| compound | symmetry | system | theory | longest W bond length in the first coordination shell [Å] | (001) out-of-plane strain [%] |
|---|---|---|---|---|---|
| W2Mo2Ni | P1 | +1.5% isotropic strain within the (001) plane | DFT (r2SCAN) | 3.252 | -1.929 |
| W2Pt2AlCu | P21/m | -2% isotropic strain within the (001) plane | DFT (r2SCAN) | 2.975 | 2.178 |